Q: What does DFT (r2SCAN) give for an O atom (bonded to 1 In, 1 Ga and 2 Zn; 2.45 Å from the defect) at an O vacancy (charge +2; the missing O was bonded to 2 In and 2 Zn; nearest metals In at 2.0 Å, In at 2.2 Å, Zn at 2.7 Å, Zn at 3.2 Å and Zn at 3.7 Å) in amorphous indium gallium zinc oxide with an atomic ratio of In:Ga:Zn = 1:3:2 (remark: such values missed their lab check; a learned potential made the glass; the sign means little, as η is near 1)?
A: The C_Q (e²qQ/h) of ¹⁷O is -3.43 MHz and the quadrupolar asymmetry parameter ηQ is 0.91.

Q: What does r2SCAN with HSE06 band edges give for Sc_Zr in polar orthorhombic O2Zr (at the chemical-potential limit giving the lowest formation energy, Δμ(Sc) = -8.01 eV, Δμ(Zr) = -8.99 eV (elemental references)) (remark: not checked against measurements)?
A: The formation energy in the +1 charge state with the Fermi level at the valence band maximum is 0.69 eV, the formation energy in the -1 charge state with the Fermi level at the valence band maximum is 2.56 eV and the E_form (EF at midgap) is -0.19 eV.

Q: What does DFT (r2SCAN) give for Cu_Y in monoclinic Al3N4Y (space group Cm) (chemically ordered alloy) (remark: this charge state isn't settled)?
A: The shortest Cu–N bond length, q = +2 is 1.90 Å and the distance of the Cu atom from the lattice site, charge +2 is 0.54 Å.

Task: estimate the RPBE//rev-vdW-DF2 result for the reaction Ta(HCl)NCl3* → TaNCl3* + HCl* on N-terminated ε-TaN(10-11) (remark: the barrier may be far too high, as the path may not begin at the reactant's lowest pose; no saddle, as the path falls straight to the products; a reactant or product has no intact minimum; further bonds break past the saddle).
Answer: barrier along the proposed path, relative to the adsorbed reactant 0.77 eV

Q: What does transition-state theory on r2SCAN+rVV10 give for one CO molecule in B/P co-doped amorphous silica (3 B and 2 P per 14 Si, Si28B6P4O75 supercell) (at the bottleneck of one simulation cell, in a ring of 5 Si, 1 B, 1 P and 7 O atoms, centered 2.03 Å from the nearest atom of the unperturbed glass, shortest contact C–O 2.41 Å) (remark: not checked against measurements; the glass is a bond-switching model; uncertain by an order of magnitude or more; a real film may be far more permeable)?
A: The log₁₀[P/(mol m⁻¹ s⁻¹ Pa⁻¹)] (that cell, dilute gas, 25 °C) is -27.8, the log₁₀[P/(mol m⁻¹ s⁻¹ Pa⁻¹)] (that cell, dilute gas, 200 °C) is -23.2, the log₁₀[P/(mol m⁻¹ s⁻¹ Pa⁻¹)] (that cell, dilute gas, 400 °C) is -20.8 and the log₁₀[P/(mol m⁻¹ s⁻¹ Pa⁻¹)] (that cell, dilute gas, 900 °C) is -18.2.

Q: What does rev-vdW-DF2 give for subsurface interstitial B under the Al/Ni-terminated NiAl(110) surface (1.4 B atoms/nm², most stable site 2.15 to 4.3 Å deep) (remark: a whole plane shifted sideways, so it may depend on the slab's size)?
A: The ν_min(B) (lowest of 3 modes, fixed host) is 380 cm⁻¹, the vibrational wavenumber of B in the frozen host (intermediate mode of three) is 644 cm⁻¹ and the B vibrational frequency (highest of three modes, frozen lattice) is 658 cm⁻¹.

Task: estimate the r2SCAN+rVV10//rev-vdW-DF2 result for orthorhombic RhSi(102) (space group Pnma) (outer planes as cut: Si/Rh/Rh/Si at depths of 0.0/0.6/1.1/1.7 Å, axes: 5.6 × 3.1 × 6.4 Å) (remark: not checked against measurements).
Answer: WF 4.80 eV

Task: estimate the DFT (r2SCAN) result for a Ga atom (bonded to 5 O; 3.33 Å from the defect) at interstitial H (charge +1; as a hydroxyl; nearest metals Ga at 2.3 Å, Ga at 2.3 Å, Zn at 2.7 Å, In at 2.8 Å and Zn at 3.0 Å) in amorphous indium gallium zinc oxide with an atomic ratio of In:Ga:Zn = 2:1:2 (remark: not checked against measurements; a learned potential made the glass; without the cell's charged background, about 0.2 eV higher per unit of positive charge; with the core hole its sign may differ).
Answer: initial-state Ga 1s binding energy relative to the average for gallium in the defect-free film 0.05 eV and Ga 1s binding energy shift without final-state effects, relative to the same atom in the absence of the defect 0.07 eV

Task: estimate the RPBE//rev-vdW-DF2 result for *CH3C(C)CH → *CH3C(C)C + *H over Rh(111).
Answer: energy barrier for the surface reaction from the adsorbed initial state 0.80 eV

Task: estimate the hybrid DFT (HSE06) result for interstitial H near the interface of Si3N4 on Si(001) (1.3 Å into the amorphous Si3N4 from interface 2, bonded to 1 N at charge +1, bonded to 1 Si at charge -1, Fermi level at the VBM of Si, against H2 molecules) (remark: one site in one model; not checked against measurements).
Answer: formation energy of the defect with charge q = +1 -1.21 eV

Q: What does HSE06 (relaxed in HSE06) give for molecular O2 at an interstitial site in a-In-Ga-O (In:Ga atomic ratio 1:5) (site bordering a void, geometry at charge 0: spin-triplet O2, one O without metal bonds, the other with d(O–Ga) = 2.34 Å) (remark: a learned potential made the glass; not checked against measurements, and a related check on crystals missed; one site in one model)?
A: The effective correlation energy U_eff is 0.71 eV.

Task: estimate the r2SCAN-D4/SMD//B3LYP-D4 result for aqueous Si-Ge scission with HF as the etching species (Si(GeH3)2(OH)-GeH3 cluster for SiGe) (3 added explicit waters, c(etchant) = 1 mol/L, along the associative path) (remark: this method missed its lab check).
Answer: ΔGRC relative to isolated reactants (T = 25 °C) 17.1 kJ mol⁻¹, relative free energy ΔG of the adduct IM1 at 25 °C (separated reactants taken as zero) 51.2 kJ mol⁻¹, relative free energy of TS2 at 25 °C (Si-Ge cleavage, separated reactants taken as zero) 73.6 kJ mol⁻¹, Gibbs energy of the 2nd intermediate with respect to the infinitely separated reactants at 25 °C (bond ruptured, new group attached to the centre) 60.0 kJ mol⁻¹ and free energy of the product complex with respect to the isolated reactants at 25 °C -64.5 kJ mol⁻¹

Task: estimate the transition-state theory on r2SCAN+rVV10 result for the reaction Hf-O + H2 → Hf-H + H-O of one molecule with one Hf-O bond in non-crystalline HfSiO4 (breaking one 2.1 Å bond, chosen for its low saddle-point energy, between an attacked Hf with 5 O ligands and a leaving O linking 3 Hf at 97° and 108° to the bond) (remark: not checked against measurements; a learned potential made the glass; rough, as the saddle's unstable mode wasn't resolved; the attacked bond doesn't fully break; no tunnelling or back reaction).
Answer: log10 of the pre-exponential factor in s⁻¹ at 25 °C, including the zero-point contribution 12.1, log10 of the pre-exponential factor in s⁻¹ at 400 °C, including the zero-point contribution 11.9 and log10 of the pre-exponential factor in s⁻¹ at 900 °C, including the zero-point contribution 11.7

Task: estimate the RPBE//rev-vdW-DF2 result for the reaction CCCHCC* → CCHCC* + C* on Ru(10-11) (remark: not checked against measurements).
Answer: surface reaction energy ΔE, each adsorbate in its own cell -0.64 eV

Task: estimate the transition-state theory on rev-vdW-DF2//r2SCAN+rVV10 result for the reaction SiMe3(NMe2) → C5H14NSi* + H* (by C-H scission; SiMe3(NMe2) = (dimethylamino)trimethylsilane) on Co(0001) with 1 ML of H in fcc hollow sites (cell footprint 0.84 nm², gas pressure set to 10 Pa) (remark: this method missed its lab check on sticking probabilities; another reaction may be faster; its electronic state is in doubt).
Answer: log10 kr (reverse reaction, kr in s⁻¹) at 250 °C 10.1

Q: What does r2SCAN+rVV10 give for one Ar atom in non-crystalline Nb2O5 (lowest-energy site in one cell, centered 2.89 Å from the nearest atom of the pristine glass, shortest contact Ar–O 2.95 Å) (remark: not checked against measurements; a learned potential made the glass)?
A: The dissolution energy (referenced to the free gas, negative if favorable) is -0.18 eV and the ZPE correction to the solution energy is 0.02 eV.

Q: What does RPBE on rescaled r2SCAN geometries give for O trapped at a vacancy of Ru in Ru2Al3 (space group I4/mmm) (remark: not checked against measurements)?
A: The log10 of the vacancy concentration per host atom required to trap 50% of the O at 100 °C is -33.4, the log10 of the vacancy concentration per host atom required to trap 50% of the O at 400 °C is -18.6 and the log10 of the vacancy concentration per host atom required to trap 50% of the O at 800 °C is -11.7.

Q: What does DFT-PBEsol give for random substitution of iridium by aluminum in hexagonal Al3Ir (space group P6_3/mmc) (Ir-site fraction 25%, overall site fraction 6.2/100) (remark: the perfect host distorts too; the lattice partly rebuilt itself on relaxing; a cell changed shape, which a film might not allow)?
A: The smallest nearest-neighbour separation between iridium atoms is 4.00 Å, the d_min(Ir–Al) is 2.43 Å and the smallest nearest-neighbour separation between aluminum atoms is 2.51 Å.

Q: What does scalar-relativistic r2SCAN give for the isolated neutral H–Na diatomic system (spin-polarized (unrestricted), lowest state found)?
A: The expectation value of the total spin-squared operator S² at r = 1.2 Å is 0.00, the expectation value of the total spin-squared operator S² at r = 1.3 Å is 0.00 and the expectation value of the total spin-squared operator S² at r = 1.4 Å is 0.00.

Q: What does hybrid DFT (HSE06) give for the F_i-Al_Ga associate in monoclinic GaInO4Zn (space group P2/m) (Ga and Zn ordered in rows, charge +2, spin 3/2, about C1 symmetry, nucleus: In with 6 O at 2.13 to 2.27 Å, 3.31 Å from the atom with the most spin)?
A: The N↑ − N↓ in the atom's Voronoi cell is -0.002 electrons, the Ns↑ − Ns↓ in the atom's PAW sphere is -0.001 electrons and the integrated p spin density inside the atomic PAW sphere is -0.001 electrons.

Task: estimate the rev-vdW-DF2 result for an ordered monolayer of the sulfonic acid C6H6O3S (R-SO3H → RSO3* + ½ H2, R = phenyl) on clean W(110) (grafting density 4.04 molecules/nm², 2 per simulation cell) (remark: not checked against measurements).
Answer: energy of reaction per attached molecule starting from the unfunctionalised substrate and the gas (negative if downhill) -2.79 eV, ΔE_rxn per unit area (vs uncoated surface + gas, negative if exothermic) -11.3 eV/nm² and work function of the unfunctionalized surface 5.10 eV

Task: estimate the ωB97M-V/C-PCM//B3LYP-D4 result for hydrolysis of Ge(SiH3)(OH)2–SiH3 (a cluster mimicking SiGe) at the Ge–Si bond promoted by NH3(aq) (3 added explicit waters, c(etchant) = 1 mol/L, along the associative path) (remark: this method missed its lab check; the vibrations don't confirm a saddle).
Answer: relative free energy of TS2 at 25 °C (Ge-Si cleavage, separated reactants taken as zero) 106.1 kJ mol⁻¹

Q: What does B3LYP-D4/C-PCM with no outer waters give for the monoanion [Si(C2H4NO2)2(OH)3]⁻ in water solution (trigonal bipyramidal, singlet, ligand bound by 2 amine N; ligand, in any protonation state: glycinate)?
A: The highest harmonic frequency is 3835 cm⁻¹.

Q: What does HSE06 on r2SCAN geometries give for an In atom (bonded to 6 O; 3.29 Å from the defect) at an O vacancy holding one H (charge +1; as H on metal; the missing O was bonded to 3 In; nearest metals In at 2.3 Å, In at 2.7 Å, In at 2.8 Å, In at 2.8 Å and In at 3.6 Å) in amorphous In2O3 (a-In2O3) (remark: such values missed their lab check, which had only other elements; a learned potential made the glass; the sign means little, as η is near 1)?
A: The ¹¹⁵In NMR quadrupolar coupling parameter C_Q is 131 MHz.